Computed values

Q: What does ωB97M-V/C-PCM//B3LYP-D4 give for the aqueous reaction Si(NH₂)F₂-N(SiH₃)₂ + H₃PO₄ + H₃O⁺ (Si–N cleavage, silicon nitride cluster model) (3 further explicit waters, etchant at 1 mol/L, its parts already together, associative path) (remark: this method missed its lab check)?
A: The free energy ΔG of the fourth reaction intermediate referenced to infinitely separated reactants (adduct, 25 °C) is -46.5 kJ mol⁻¹, the Gibbs free energy of the fifth transition state (Si–N bond cleavage) relative to the separated reactants at 25 °C is -12.0 kJ mol⁻¹ and the relative Gibbs energy of the post-reaction complex (25 °C, separated reactants as zero) is -56.4 kJ mol⁻¹.

Q: What does ωB97M-V/C-PCM//B3LYP-D4 give for the aqueous cleavage of the Si-N bond of SiCl(OH)2-NHSiH3 (a cluster model of nitride with leftover Cl) by HF with H3PO4 (3 further explicit waters, etchant at 1 mol/L, its parts already together, associative path) (remark: this method missed its lab check)?
A: The free energy ΔG of the fourth reaction intermediate referenced to infinitely separated reactants (adduct, 25 °C) is -14.9 kJ mol⁻¹, the Gibbs free energy of the fifth transition state (Si–N bond cleavage) relative to the separated reactants at 25 °C is 19.1 kJ mol⁻¹ and the relative Gibbs energy of the post-reaction complex (25 °C, separated reactants as zero) is -36.3 kJ mol⁻¹.

Task: estimate the ωB97M-V/SMD//B3LYP-D4 result for Si-O bond cleavage of the [SiF₃-OAl(OH)₃]⁻ cluster (model of Al silicate) by OH⁻ (aq) (3 further explicit waters, etchant at 1 mol/L, associative path) (remark: this method missed its lab check; continuum solvation is poor at so high a charge; includes the metal's uptake of water; the metal may hold too few waters; forms with a further bridge, which can be much lower, were left out).
Answer: free energy ΔG of the fourth reaction intermediate referenced to infinitely separated reactants (adduct, 25 °C) 8.1 kJ mol⁻¹, ΔG of the fifth intermediate (adduct) vs. separated reactants at 25 °C -12.8 kJ mol⁻¹, Gibbs energy of the sixth activated complex (Si-O cleavage) minus the summed Gibbs energies of the isolated reactants at 25 °C 2.8 kJ mol⁻¹ and relative Gibbs energy of the post-reaction complex (25 °C, separated reactants as zero) -29.6 kJ mol⁻¹

Task: estimate the ωB97M-V/C-PCM//B3LYP-D4 result for the GeF₃-SnH₃ + HO₂⁻ reaction in aqueous solution (Ge–Sn bond oxidation, GeSn cluster model) (3 further explicit waters, etchant at 1 mol/L, multistep oxidation) (remark: this method missed its lab check).
Answer: Gibbs energy of the fourth intermediate relative to the separated reactants (with the bond broken and nothing in its place, 25 °C) -68.3 kJ/mol and relative Gibbs energy of the post-reaction complex (25 °C, separated reactants as zero) -439.9 kJ mol⁻¹

Task: estimate the ωB97M-V/C-PCM//B3LYP-D4 result for Ge–O bond cleavage in the germanium silicate cluster model GeF₃–OSi(OH)₃ by HF with H₃O⁺ in aqueous solution (3 further explicit waters, etchant at 1 mol/L, its parts already together, associative path) (remark: this method missed its lab check).
Answer: free energy ΔG of the fourth reaction intermediate referenced to infinitely separated reactants (adduct, 25 °C) 7.9 kJ mol⁻¹, Gibbs free energy of the fifth transition state (Ge–O bond cleavage) relative to the separated reactants at 25 °C 21.4 kJ mol⁻¹ and relative Gibbs energy of the post-reaction complex (25 °C, separated reactants as zero) 8.2 kJ mol⁻¹